| formula | system | functional | remark | energy to desorb the etch product [eV] |
|---|---|---|---|---|
| β-ZrF4(-111) | reaction Zr(NH3)2* + 4 F* → Zr vacancy + ZrF4(NH3)2(g) at a top Zr atom (originally bonded to 6 F), 1.80 nm² cell | HSE06-D3(BJ)//r2SCAN+rVV10 | not checked against measurements; a state may be metastable | 2.71 |
| (10-14) MnCl2 surface | reaction Mn(HCOO)2* → Mn vacancy + Mn(HCOO)2(g) at a top Mn atom (originally bonded to 5 Cl), lateral cell area of 1.58 nm² | HSE06-D3(BJ)//r2SCAN+rVV10 | not checked against measurements | 2.98 |
| bare bixbyite-type In2O3(111) | reaction InCl3(PEt3)2* + 3 H* (on O) → In vacancy holding 3 H + InCl3(PEt3)2(g) at a top In atom (originally bonded to 5 O), lateral cell area of 1.78 nm² | RPBE//r2SCAN+rVV10 | not checked against measurements; a state may be metastable | -0.38 |
| fluorinated beta-Ga2O3(010), 11.6 F/nm² | reaction Ga(NH2)2* + F* → Ga vacancy + GaF(NH2)2(g) at a top Ga atom (originally bonded to 3 F and 2 O), lateral cell area of 1.37 nm² | HSE06-D3(BJ)//r2SCAN+rVV10 | not checked against measurements; the surface is metastable, as it has a lower form | 5.75 |